First-principles data

r²SCAN predicts that a neutral In-on-Al antisite (InAl) (site 1 of 3) in ordered In0.25Al0.75N [#4] (32-atom cell, chemical potentials of the pure elements) has a defect formation energy of 3.27 eV. PET-OMat-S (machine-learned potential) gives a neutral S vacancy (VS) (site 4 of 6) in S6Ta3Te2W [#1] (24-atom cell, chemical potentials of the pure elements) (remark: doubtful: it includes the strain energy of another functional's geometry) a defect formation energy of 3.07 eV. GGA-PBEsol gives a neutral Cu vacancy (VCu) (site 2 of 5) in Cu10SrZr [#47] (24-atom cell, chemical potentials of the pure elements) a defect formation energy of 1.07 eV. GGA-PBEsol predicts that a neutral Pt vacancy (VPt) in AsLaPt [#194] (24-atom cell, chemical potentials of the pure elements) has a defect formation energy of 1.26 eV. MACE-MPA-0 (machine-learned potential) gives a neutral Fe-on-Nb antisite (FeNb) in FeNb2 [#139] (27-atom simulation cell, Nb-rich chemical potentials) a defect formation energy of 0.36 eV. GGA-PBEsol gives a neutral Au-on-Ag antisite (AuAg) (12-fold site) in Ag3Au8In2 [#65] (26-atom cell, chemical potentials of the pure elements) a defect formation energy of 0.06 eV. HSE gives a neutral vanadium vacancy (Vac_V) in V2W [#139] (27-atom simulation cell, V-rich chemical potentials) (remark: doubtful: it includes the strain energy of another functional's geometry) a defect formation energy of 3.57 eV. HSE predicts that a neutral O vacancy (Vac_O) (site 3 of 4) in Al2O7V2 [#15] (44-atom cell, chemical potentials of the pure elements) (remark: doubtful: it includes the strain energy of another functional's geometry) has a defect formation energy of 4.62 eV. GGA-PBEsol predicts that a neutral Sn-on-Zn antisite (SnZn) in ordered Ba0.5Ca0.5ZnSn [#164] (24-atom cell, chemical potentials of the pure elements) (remark: doubtful: it relaxed to a cell whose proportions differ from the given one's by over 8%) has a defect formation energy of 0.39 eV. LDA predicts that a neutral Br vacancy (site 1 of 2) in SbBrCl3 [P1] (30-atom cell, from the pure elements) (remark: doubtful: it includes the strain energy of another functional's geometry) has a defect formation energy of 1.00 eV. vdW-DF-cx gives neutral interstitial Li (Li_i) in A-type O3Pm2 (30-atom simulation cell, Pm-rich chemical potentials) (remark: doubtful: it includes the strain energy of another functional's geometry) a defect formation energy of 1.73 eV. PET-OMat-S+D3(BJ) (machine-learned potential) predicts that a neutral Se vacancy (VSe) (next to 2 Cd and 2 Zn) in Cd3HgSe6Zn2 [#8] (36-atom cell, chemical potentials of the pure elements) has a defect formation energy of 2.61 eV.